Calculated properties

According to DFT-HSE06, a hydrogen atom occupying a sulfur lattice site in cubic S3SeZn4 (P-43m, no. 215) (alloy with an ordered atomic arrangement) has a nearest-neighbor H-Zn distance (charge state +1) of 1.75 Å, a distance of the H atom from the lattice site, charge +1 of 0.85 Å, a nearest-neighbor H-Zn distance (charge state -1) of 1.69 Å and a distance of the H atom from the lattice site, charge -1 of 1.24 Å.